First-principles data

Task: estimate the GFN1-xTB (tight binding) result for N1 Ti1 (uniaxially strained by +1.5% along [111], zero transverse strain).
Answer: ΔE vs. the undeformed cell 3.076 meV atom⁻¹ and σ_uniaxial (tensile > 0) 5.336 GPa

Q: What does CHGNet 0.3.0 (machine-learned potential) give for orthorhombic Ag1 Cu1 In1 Sn1 (Pmn2_1) (applied [100]–[010] shear of +2.4%) (remark: doubtful: it relaxed to a cell whose proportions differ from the given one's by over 8%)?
A: The ΔE vs. the undeformed cell is 0.142 meV atom⁻¹ and the stress in shear is 0.096 GPa.

Task: estimate the PET-OMAD-S (machine-learned potential) result for monoclinic ordered Zr0.5Ti0.5TaIr2Si2 (Pm) (biaxially strained by -3% in the (001) plane, cell otherwise fixed).
Answer: ΔE vs. the undeformed cell 44.10 meV atom⁻¹ and direction-averaged in-plane stress σ_ip (positive for tension) -17.15 GPa

Q: What does GGA-PBE give for orthorhombic ordered Sn0.2Si0.3Ge0.5 (Imm2) (biaxially strained by +2% in the (001) plane)?
A: The ΔE vs. the undeformed cell is 6.483 meV atom⁻¹ and the direction-averaged in-plane stress σ_ip (positive for tension) is 2.099 GPa.

Task: estimate the MACE-MPA-0 (machine-learned potential) result for monoclinic Cu1 Ti2 W2 (Cm) (uniaxially strained by +2% along [010], zero transverse strain).
Answer: ΔE vs. the undeformed cell 4.081 meV atom⁻¹ and σ_uniaxial (tensile > 0) 4.187 GPa

Task: estimate the PET-MAD-S 1.6+D3(BJ) (machine-learned potential) result for rhombohedral ordered In0.4Ga0.6As (R3m) (biaxially strained by +0.75% in the (0001) plane).
Answer: ΔE vs. the undeformed cell 1.066 meV atom⁻¹ and direction-averaged in-plane stress σ_ip (positive for tension) 0.930 GPa

Q: What does r2SCAN+D3(BJ) give for hexagonal S2 W1 (P6_3/mmc) (+2% uniaxial deformation along [11-20])?
A: The ΔE vs. the undeformed cell is 5.147 meV atom⁻¹ and the σ_uniaxial (tensile > 0) is 4.495 GPa.

Task: estimate the PET-OMat-S (machine-learned potential) result for trigonal ordered In0.5Ga0.5Sb (P3m1) (biaxially strained by -3% in the (0001) plane, cell otherwise fixed).
Answer: ΔE vs. the undeformed cell 19.18 meV atom⁻¹ and direction-averaged in-plane stress σ_ip (positive for tension) -3.295 GPa

Q: What does SevenNet-l3i5+D3(BJ) (machine-learned potential) give for cubic ordered BaZr0.5Ti0.5O3 (Fm-3m) (biaxially strained by -0.8% in the (110) plane)?
A: The ΔE vs. the undeformed cell is 1.807 meV atom⁻¹ and the direction-averaged in-plane stress σ_ip (positive for tension) is -2.628 GPa.

Q: What does PBE+D3(BJ) give for CsO3Cl (R3m) (+1.5% biaxial strain in the (11-20) plane)?
A: The ΔE vs. the undeformed cell is 0.823 meV atom⁻¹ and the direction-averaged in-plane stress σ_ip (positive for tension) is 0.408 GPa.

Q: What does PET-MAD-S 1.6 (machine-learned potential) give for a sheet of ZnCl2 (-1% biaxial strain in its plane)?
A: The ΔE vs. the undeformed cell is 1.478 meV atom⁻¹ and the mean in-plane stress (σ_xx + σ_yy)/2 (negative in compression) is -0.664 N/m.

Task: estimate the PET-OMAD-S (machine-learned potential) result for a sheet of Ca2CuO2Br2 (+0.8% biaxial strain in its plane).
Answer: ΔE vs. the undeformed cell 1.456 meV atom⁻¹ and mean in-plane stress (σ_xx + σ_yy)/2 (negative in compression) 1.369 N/m

Q: What does MACE-MPA-0 (machine-learned potential) give for TiO2-II (Pbcn) (+1.6% uniaxial strain along [001], other dimensions held)?
A: The ΔE vs. the undeformed cell is 2.781 meV atom⁻¹ and the σ_uniaxial (tensile > 0) is 5.235 GPa.

Task: estimate the SevenNet-l3i5 (machine-learned potential) result for monoclinic ordered Hf0.5Ti0.5MoSi4 (Pm) (biaxially strained by -1.6% in the (100) plane).
Answer: ΔE vs. the undeformed cell 3.410 meV atom⁻¹ and direction-averaged in-plane stress σ_ip (positive for tension) -2.284 GPa

Task: estimate the PET-OMAD-S+D3(BJ) (machine-learned potential) result for cubic Bi1 Br6 Cs2 Tl1 (Fm-3m) (biaxially strained by -0.8% in the (001) plane).
Answer: ΔE vs. the undeformed cell 0.846 meV atom⁻¹ and direction-averaged in-plane stress σ_ip (positive for tension) -0.450 GPa

Q: What does SevenNet-0 (machine-learned potential) give for Co3Sn2 (R-3m) (+4.5% biaxial strain in the (0001) plane)?
A: The ΔE vs. the undeformed cell is 29.92 meV atom⁻¹ and the direction-averaged in-plane stress σ_ip (positive for tension) is 6.230 GPa.

Q: What does MACE-MPA-0 (machine-learned potential) give for orthorhombic ordered Sn0.5Ge0.5TiO4 (Pmmm) (uniaxially strained by +1.6% along [001], zero transverse strain)?
A: The ΔE vs. the undeformed cell is 3.262 meV atom⁻¹ and the σ_uniaxial (tensile > 0) is 5.803 GPa.

Task: estimate the r²SCAN result for B2 NiAl (Pm-3m) (-2.4% uniaxial strain along [001]) (remark: doubtful).
Answer: ΔE vs. the undeformed cell 1.561 meV atom⁻¹

Q: What does CHGNet 0.3.0+D3(BJ) (machine-learned potential) give for rhombohedral Bi1 Sb1 Te3 (R3m) (biaxially strained by -2.25% in the (0001) plane)?
A: The ΔE vs. the undeformed cell is 1.719 meV atom⁻¹ and the direction-averaged in-plane stress σ_ip (positive for tension) is -0.375 GPa.

Q: What does PET-OMat-S (machine-learned potential) give for a sheet of Al2InGaTeSe3 (-1% biaxial strain in its plane)?
A: The ΔE vs. the undeformed cell is 1.610 meV atom⁻¹ and the mean in-plane stress (σ_xx + σ_yy)/2 (negative in compression) is -0.777 N/m.

Task: estimate the PET-OMAD-S (machine-learned potential) result for Ge7C (C2/m) (+1.5% biaxial strain in the (001) plane).
Answer: ΔE vs. the undeformed cell 4.389 meV atom⁻¹ and direction-averaged in-plane stress σ_ip (positive for tension) 2.383 GPa

Task: estimate the GGA-PBE result for orthorhombic K1 La1 Si4 (Pmmm) (biaxially strained by +2% in the (100) plane) (remark: doubtful).
Answer: ΔE vs. the undeformed cell 4.525 meV atom⁻¹

Q: What does GFN1-xTB (tight binding) give for zinc-blende InP (F-43m) (+2.4% shear strain between [110] and [001])?
A: The ΔE vs. the undeformed cell is 1.606 meV atom⁻¹ and the stress in shear is 0.810 GPa.

Task: estimate the PET-MAD-S 1.6 (machine-learned potential) result for trigonal ordered In0.25Ga0.25Al0.5Sb (P3m1) (biaxially strained by -3% in the (0001) plane).
Answer: ΔE vs. the undeformed cell 19.29 meV atom⁻¹ and direction-averaged in-plane stress σ_ip (positive for tension) -3.459 GPa